DFT-r2SCAN gives the point defect P_C in Ti2VCN2 in I4mm, No. 107 (substitution level 1/5) a substitutional energy of 2.46 eV.
HISS gives Cd3Zn2S3Te2 in Cm, No. 8 a calculated band gap Eg of 1.85 eV.
DFT-r2SCAN gives Ge substituting for P (site 2 of 4) in InAl7P4As4 in Pm (1 in 16) an a-axis length of 6.882 Å, a unit cell dimension b of 3.974 Å, a length of lattice vector c of 13.12 Å, an average distance from the impurity site to the 4 nearest atoms of 2.441 Å and an atomic volume change ΔΩ/Ω0 of 0.517 %.
WC gives the point defect Ga_Al (3-fold site) in RhAl3 in P63/mmc, No. 194 (substitution level 1/24) (remark: doubtful: it includes the strain energy of another functional's geometry) a substitutional energy of 0.32 eV.